DFT results

[LAK] La at Hf's lattice site in an m-HfO2(010) stack between Mo(110) electrodes, 10.4 angstrom from the electrode's outer atomic plane at interface no. 1, inside monoclinic HfO2, bonding partners 7 O, 9.4×10¹³ per square centimetre (remark: one site in one model; not checked against measurements): energy of formation with respect to double hexagonal close-packed lanthanum and hexagonal close-packed hafnium, with the Fermi level set by the electrode = 1.39 eV
[r²SCAN] an O vacancy in a stack of amorphous SiO2 between TaN(001) electrodes with 4.0 more O per nm², 2.2 Å from the electrode's outer plane at interface 1, at a site bonded to 1 Si + 1 Ta, 8.0×10¹³ per cm² (remark: one site in one model; not checked against measurements): E^f at E_F of the metal electrode, vs. O2 molecules = 6.20 eV, energy cost of taking O from this site to the nearer interface (negative = energy gain) = 2.51 eV
[LAK] V_O in Pt(111)/a-Al2O3/Pt(111), site coordinated to 2 Al and 1 Pt, 2.2 Å from the electrode's surface plane at interface 2, 9.9×10¹³ cm⁻² (remark: one site in one model; run without spin; not checked against measurements): E^f at E_F of the metal electrode, vs. O2 molecules = 3.74 eV, E_scav(O), this site → interstitial in the electrode interior (negative = exothermic) = 4.63 eV, energy cost of taking O from this site to the nearer interface (negative = energy gain) = 2.54 eV
[HSE06] H interstitial in an W(110)/amorphous HfO2/W(110) stack, 8.7 Å off the electrode's outermost plane at interface 1, located in a-HfO2, 8.8×10¹³ per cm² (remark: one site in one model; includes a wider rearrangement of the stack; only one void was searched; not checked against measurements): E^f at E_F of the metal electrode, vs. H2 molecules = 0.24 eV
[r²SCAN] N on O's site in a stack of amorphous SiO2 between Ru(0001) electrodes with 1.1 more O per nm², 9.7 Å from the electrode's outer plane at interface 1, in the amorphous SiO2, at a site bonded to 2 Si, 10.5×10¹³ per cm² (remark: one site in one model; includes a wider rearrangement of the stack; a lone defect's would differ; not checked against measurements): E^f at E_F of the metal electrode, vs. N2 and O2 molecules = 4.89 eV
[HSE06] N_O in the TiN(001)–m-ZrO2(010)–TiN(001) capacitor stack with 5.5 surplus O per nm², 7.3 angstrom from the electrode's outer atomic plane at interface no. 1, inside monoclinic ZrO2, bonding partners 3 Zr, 9.2×10¹³ per square centimetre (remark: one site in one model; not checked against measurements): E^f at E_F of the metal electrode, vs. N2 and O2 molecules = 4.04 eV
[PBEsol] O on N's site in a stack of amorphous HfO2 between TiN(001) electrodes, 4.2 Å inside the electrode from interface 1, at a site bonded to 6 Ti, 8.6×10¹³ per cm² (remark: one site in one model; not checked against measurements): E^f at E_F of the metal electrode, vs. O2 and N2 molecules = -1.61 eV
[HSE06] V_O in a TaN(001)/a-Al2O3/TaN(001) stack, N = 8.0×10¹³ cm⁻², a-Al2O3 site coordinated to 3 Al, 8.8 Å from the electrode's outermost plane at interface 2 (remark: one site in one model; includes another atom's leaving its site; includes a wider rearrangement of the stack; not checked against measurements): E^f at E_F of the metal electrode, vs. O2 molecules = 6.06 eV, energy cost of taking O from this site to the nearer interface (negative = energy gain) = 0.74 eV
[LAK] V_O in W(110)/a-Al2O3/W(110), site coordinated to 1 Al and 3 W, 1.4 Å from the electrode's surface plane at interface 1, 8.8×10¹³ cm⁻² (remark: one site in one model; not checked against measurements): E^f at E_F of the metal electrode, vs. O2 molecules = 4.48 eV, E_scav(O), this site → interstitial in the electrode interior (negative = exothermic) = 5.22 eV
[HSE06] Al_Zr defect in an MIM stack of orthorhombic Hf0.5Zr0.5O2 between TiN(111) electrodes with an excess of 5.6 O/nm², in orthorhombic Hf0.5Zr0.5O2, 5.4 Å from the outermost electrode plane at interface 1, site coordinated by 7 O, areal density 6.3×10¹³ cm⁻² (remark: one site in one model; run without spin; a hybrid's energy for a metal is a doubtful reference; not checked against measurements): E_form at the electrode's E_F, chemical potentials from fcc Al and hcp Zr = 1.27 eV
[LAK] interstitial fluorine in an m-HfO2(001) stack contacted on both sides by Ti3AlC(001) electrodes, monoclinic HfO2 side of interface 1, 7.6 Å from the outer electrode plane, sheet density 7.5×10¹³ cm⁻² (remark: one site in one model; the defect moves or rebonds away from this site; far spins add noise; only one void was searched; not checked against measurements): E^f at E_F of the metal electrode, vs. F2 molecules = -4.31 eV
[r²SCAN] interstitial O in a stack of amorphous Al2O3 between Mo(110) electrodes with 6.2 more O per nm², 6.2 Å off the electrode's outermost plane at interface 1, located in a-Al2O3, 8.9×10¹³ per cm² (remark: one site in one model; includes a wider rearrangement of the stack; a lone defect's would differ; only one void was searched; not checked against measurements): E^f at E_F of the metal electrode, vs. O2 molecules = -3.65 eV
[LAK] O replacing C in the TaC(001)/m-HfO2(001)/TaC(001) MIM stack, 4.4 Å into the electrode, measured from interface 1, bonded to 6×Ta, 7.5×10¹³/cm² (remark: one site in one model; not checked against measurements): formation energy at the electrode's Fermi level (against O2 molecules and graphite) = -2.53 eV
[LAK] H-substituted O site in an a-HfO2 stack with TaN(001) electrodes on both sides and 4.8 more O per square nanometre, site coordinated to 2 Hf and 1 Ta, 1.9 Å from the electrode's surface plane at interface 1, 8.0×10¹³ cm⁻² (remark: one site in one model; the defect moves or rebonds away from this site; not checked against measurements): E^f at E_F of the metal electrode, vs. H2 and O2 molecules = 3.73 eV
[HSE06] Al replacing Hf in amorphous HfO2 between ruthenium (0001) electrodes, site coordinated to 5 O and 3 Ru, 2.6 Å from the electrode's surface plane at interface 1, 10.5×10¹³ cm⁻² (remark: one site in one model; includes another atom's leaving its site; includes a wider rearrangement of the stack; run without spin; a hybrid's energy for a metal is a doubtful reference; not checked against measurements): E_form at the electrode's E_F, chemical potentials from fcc Al and hcp Hf = 1.33 eV
[r²SCAN] oxygen vacancy in TiN(001)/a-SiO2/TiN(001) stack with oxygen content raised by 1.7 atoms per nm², N = 8.6×10¹³ cm⁻², a-SiO2 site coordinated to 2 Si, 8.5 Å from the electrode's outermost plane at interface 1 (remark: one site in one model; not checked against measurements): E^f at E_F of the metal electrode, vs. O2 molecules = 5.50 eV, energy change for transferring the O from this site into the electrode in place of an inner N, which shifts towards or into the interface (negative when favourable) = 3.62 eV, oxygen scavenging energy of this site, with the O filling an existing N vacancy of the electrode (negative = favorable) = 0.81 eV, energy cost of taking O from this site to the nearer interface (negative = energy gain) = 1.55 eV
[LAK] interstitial F in a stack of orthorhombic Hf0.5Zr0.5O2 between W(001) electrodes with 6.0 more O per nm², separation of 2.5 Å from the electrode's top atomic plane facing interface 1, areal concentration 7.5×10¹³ cm⁻² (remark: one site in one model; the defect moves or rebonds away from this site; includes a wider rearrangement of the stack; far spins add noise; not checked against measurements): E^f at E_F of the metal electrode, vs. F2 molecules = -5.24 eV
[r²SCAN] substitutional C at the O site in an amorphous SiO2 stack between Mo(110) electrodes with 1.8 extra O/nm², N = 8.9×10¹³ cm⁻², a-SiO2 site coordinated to 2 Si, 9.0 Å from the electrode's outermost plane at interface 1 (remark: one site in one model; includes a wider rearrangement of the stack; not checked against measurements): defect formation energy (DFE) at the electrode's E_F, w.r.t. C(graphite) and molecular O2 = 7.98 eV
[LAK] N-substituted O site in an a-Al2O3 stack with TiN(001) electrodes on both sides and 5.2 more O per square nanometre, site coordinated to 2 Al and 1 Ti, 1.9 Å from the electrode's surface plane at interface 1, 8.6×10¹³ cm⁻² (remark: one site in one model; not checked against measurements): E^f at E_F of the metal electrode, vs. N2 and O2 molecules = 3.72 eV
[PBEsol] O interstitial in an Pt(111)/amorphous HfO2/Pt(111) stack, separation of 1.7 Å from the electrode's top atomic plane facing interface 1, areal concentration 9.9×10¹³ cm⁻² (remark: one site in one model; the defect moves or rebonds away from this site; includes a wider rearrangement of the stack; not checked against measurements): E^f at E_F of the metal electrode, vs. O2 molecules = -1.42 eV
[r²SCAN] N vacancy in a TiN(001)/amorphous Ta2O5/TiN(001) stack with 5.2 more O per nm², 4.3 Å into the electrode, measured from interface 1, bonded to 6×Ti, 8.6×10¹³/cm² (remark: one site in one model; not checked against measurements): E^f at E_F of the metal electrode, vs. N2 molecules = 3.12 eV
[HSE06] an O vacancy in a stack of amorphous HfO2 and amorphous SiO2 between TiN(001) electrodes with 1.7 more O per nm², 6.5 Å from the electrode's outer plane at interface 1 (with the amorphous HfO2), in the amorphous HfO2, at a site bonded to 3 Hf, 8.6×10¹³ per cm² (remark: one site in one model; not checked against measurements): E^f at E_F of the metal electrode, vs. O2 molecules = 6.65 eV, E_scav(O), this site → interstitial in the electrode interior (negative = exothermic) = 8.29 eV, oxygen scavenging energy of this site, with the O filling an existing N vacancy of the electrode (negative = favorable) = 2.67 eV, energy cost of taking O from this site to the nearer interface (negative = energy gain) = 2.15 eV